When CaPdZn (space group #12) is calculated with r2SCAN meta-GGA, the spectral width of the hyperbolic regime is 0.00 eV and the average interband ε₂ between 800 and 2500 nm is 30.

We ran r2SCAN meta-GGA on Sc₂HfIr₃ (space group #65) and found that its spectral width of the hyperbolic regime is 0.00 eV and its average interband ε₂ between 800 and 2500 nm is 29.

When TbCu₄Al₈ (space group #139) is calculated with r2SCAN meta-GGA, the spectral width of the hyperbolic regime is 0.00 eV and the average interband ε₂ between 800 and 2500 nm is 58.

When TiNbPd₂ (space group #123) is calculated with r2SCAN meta-GGA, the spectral width of the hyperbolic regime is 0.00 eV and the average interband ε₂ between 800 and 2500 nm is 47.

When KHf₂S₄ (space group #10) is calculated with r2SCAN+rVV10, the spectral width of the hyperbolic regime is 1.13 eV and the average interband ε₂ between 800 and 2500 nm is 0.15.

When Sr2Pt3GaSi4 (space group P-4m2) is calculated with r2SCAN meta-GGA, the spectral width of the hyperbolic regime is 0.00 eV and the average interband ε₂ between 800 and 2500 nm is 30.

When BaSrAgAu (space group #38) is calculated with r2SCAN meta-GGA, the spectral width of the hyperbolic regime is 0.00 eV and the average interband ε₂ between 800 and 2500 nm is 24.

When Fe₂PtGe (space group #123) is calculated with r2SCAN meta-GGA, the spectral width of the hyperbolic regime is 0.00 eV and the average interband ε₂ between 800 and 2500 nm is 27.